DFT results

With DFT (r2SCAN), we obtain for TaAl3/Si(111) an interface energy of 1.23 J/m².

With DFT (r2SCAN), we obtain for Ca2N on Ge(110) an interface energy of -0.14 J/m².

With DFT (r2SCAN), we obtain for VSn2/β-Ga2O3(100) an interface energy of 1.18 J/m².

Calculations on ZrNi2Si2/Ge(111) with DFT (r2SCAN) yield an interface energy of 1.01 J/m².